DFT results

compound & symmetry & case & method & result \\
\hline
NiPd$_{2}$ & Immm, orthorhombic & - & PBEsol, from the elastic constants & longitudinal elastic wave velocity of the polycrystalline aggregate 5.16 km/s; polycrystalline shear wave velocity v$_{s}$ 2.48 km/s; elastic Debye temperature 346 K \\
NbFe$_{4}$Si$_{2}$ & P4$_{2}$/mnm, tetragonal & - & r2SCAN & mean atomic volume 12.7 Å3/atom \\
Li$_{11}$MgFe$_{12}$Se$_{12}$S$_{12}$ & C2, monoclinic & - & r²SCAN+rVV10 & ΔH$_{f}$ -0.84 eV/atom \\
Mo$_{3}$Mn(110) & Fm$\bar{3}$m, cubic & - & r2SCAN & work function 4.54 eV \\
copper manganite & P$\bar{1}$, triclinic & - & r²SCAN+U & shear modulus of elasticity 46 GPa; modulus of elasticity in tension 125 GPa \\
Co13Pt3 & Pmm2 & - & r2SCAN & volumetric mass density 12.01 g cm⁻³; energy above the convex hull of competing phases 24 meV/atom; cohesive energy E$_{c}$ 4.97 eV/atom; N(E$_{F}$) 0.69 per eV per atom \\
V3CrRu4 & Im-3m & - & r2SCAN & ΔH$_{f}$ -0.23 eV/atom \\
ScZr$_{4}$Ti$_{3}$Fe$_{16}$ & P$\bar{4}$3m, cubic & - & PBEsol & maximum local magnetic moment 1.70 μB; magnetisation μ$_{0M}$ 0.82 T; absolute DOS spin polarization at E$_{F}$ 4 %; energy advantage of parallel spin alignment over the best alternative arrangement 79 meV per magnetic atom \\
Cu$_{4}$MgO$_{3}$ & C2/c, monoclinic & - & r2SCAN & theoretical band gap 0.52 eV \\
ZnAl$_{2}$SnAs$_{4}$ & I$\bar{4}$2m, tetragonal & light: sun, lifetime: 1, gap: HSE06, bands: semilocal & a photovoltaic cell's simulation (drift-diffusion, with HSE06's gap and AMSET on r²SCAN's bands) & solar cell efficiency 18.4 %; open-circuit photovoltage under sunlight 0.86 V; short-circuit current density J$_{sc}$ normalized to solar irradiance 268 mA/W; fill factor under solar illumination 80 % \\
ordered CdTe$_{0.5}$S$_{0.5}$ & I$\bar{4}$2d, tetragonal & - & r²SCAN+rVV10 & theoretical band gap 1.18 eV \\
Li$_{2}$Zn$_{3}$P$_{2}$H$_{2}$ & P1, triclinic & - & r2SCAN & theoretical band gap 0.00 eV \\